With MACE-MPA-0 (machine-learned potential), we obtain for NdLaB4C4 in P4/m, No. 83 (remark: without LO-TO splitting) a highest zone-center phonon frequency of 1316 cm-1.